First-principles data

r²SCAN predicts that CoTaSi (space group No. 129) has a reflectance at 589 nm of 47.34 %, a refractive index at 589 nm of 3.699, an extinction coefficient at 589 nm of 2.453, a refractive index at 193 nm of 1.277 and an extinction coefficient at 193 nm of 2.663.